First-principles data

## hydroxylated α-phase Al2O3(0001) at 15.3 bridging OH per nm², reaction O-H* + SnMe4 → O-SnMe3* + CH4 (first ligand exchange), slab area 1.37 nm² per cell
HSE06-D3(BJ)//r2SCAN+rVV10 results
vacuum-referenced LUMO level of the slab after the step and desorption of any gaseous product: -0.81 eV

## β-Si3N4(0001) with 6.0 NH2 and 6.0 NH per nm², reaction N-H* + SiH2(NMe2)2 → N-SiH2(NMe2)* + HNMe2 (first ligand exchange), 1.50 nm² cell
HSE06-D3(BJ)//r2SCAN+rVV10 results
vacuum-referenced LUMO level of the slab after the step and desorption of any gaseous product: -0.84 eV

## Si0.5Ge0.5(100) with Si–OH and Ge–H on every dimer, alternating between the two sides of the row, etch step (*GeH)(*Si)2Si(OH) + HF(g) → (*GeH)(*Si)2SiF + H2O(g) (HF replacing OH), scission of the 1.66 Å bond at the Si center initially coordinated by one O (1.66 Å), two Si (2.35, 2.36 Å) and one Ge (2.47 Å), 1.22 nm² cell
r2SCAN+rVV10 results
remark: its k-points omit Γ, so the gap may be too wide; one random arrangement of the alloy
E_LUMO − E_vac of the slab (after the step, any gaseous product desorbed): -3.42 eV

## 4H-SiC(0001), with one OH on each top Si atom, reaction O-H* + ZnEt2 → O-ZnEt* + C2H6 (first ligand exchange), 0.98 nm² cell
HSE06-D3(BJ)//r2SCAN+rVV10 results
remark: on the hexagonally stacked one of this polytype's two terraces
vacuum-referenced LUMO level of the slab after the step and desorption of any gaseous product: -3.16 eV

## β-Ga2O3(010) with 5.8 terminal (μ1) OH and 5.8 bridging OH per nm², reaction O-H* + Sn(NMe2)4 → O-Sn(NMe2)3* + HNMe2 (first ligand exchange), slab area 1.37 nm² per cell
HSE06-D3(BJ)//r2SCAN+rVV10 results
vacuum-referenced LUMO level of the slab after the step and desorption of any gaseous product: -2.77 eV

## Ge(111), with one H on each top Ge atom, etch step (*Ge)SiH2Cl + H2O(g) → *GeH + SiH2Cl(OH)(g) (H2O breaking the last Si-Ge back bond), 1.25 nm² cell
r2SCAN+rVV10 results
remark: its k-points omit Γ, so the gap may be too wide
E_LUMO − E_vac of the slab (after the step, any gaseous product desorbed): -3.20 eV

## (101)-oriented α-cristobalite SiO2 with 4.9 single surface silanol groups per square nanometer, etch step (*O)3Si(CH3) + Cl(g) → (*O)3Si(CH2•) + HCl(g) (Cl• taking H), supercell cross-section 1.63 nm²
HSE06-D3(BJ)//r2SCAN+rVV10 results
E_LUMO − E_vac of the slab (after the step, any gaseous product desorbed): -2.92 eV

## diamond(111):H at one monolayer, one H bonded to each outermost C atom, etch step (*C)2CH2 → the surface without it + CH2(g) (CH2 leaving; once the site has reacted with 1 H2), supercell cross-section 0.88 nm²
HSE06-D3(BJ)//r2SCAN+rVV10 results
remark: its k-points omit Γ, so the gap may be too wide
E_LUMO − E_vac of the slab (after the step, any gaseous product desorbed): -0.92 eV